When the monoclinic YBiO4 (010) surface (space group C2/c) (film thickness 5.5 Å) is calculated with r2SCAN, the ionisation energy is 7.18 eV.

When the monoclinic Cu2HgIn2S5 (010) surface (space group Cm) (film thickness 5.9 Å) is calculated with r2SCAN, the ionisation energy is 4.87 eV.

When a 2D slab of monoclinic ZrSn3Se8 (space group P2/m) (number of layers: 1) is calculated with LDA, the ionisation energy is 6.36 eV.

We ran PBEsol on the triclinic CuTa2O6 (100) surface (space group P-1) (film thickness 7.3 Å) (remark: not the ground state) and found that its ionisation energy is 5.74 eV.

We ran HSE06 on the monoclinic BaCF (010) surface (space group C2/m) (film thickness 8.7 Å) and found that its ionisation energy is 4.93 eV.

When the tetragonal BeZnGe2As4 (100) surface (space group I-4) (film thickness 8.3 Å) is calculated with r²SCAN+D3(BJ)-ATM, the ionisation energy is 5.14 eV.

When the trigonal BaCa2Br6 (11-20) surface (space group P-31m) (film thickness 3.7 Å) is calculated with vdW-DF2, the ionisation energy is 6.96 eV.

When a neutral vacancy on the Se sublattice (v_Se) (next to 1 V and 2 W) in a sheet of WMoVSe6 (27 atoms per supercell) is calculated with BEEF-vdW (remark: doubtful), the ionisation energy is 5.42 eV.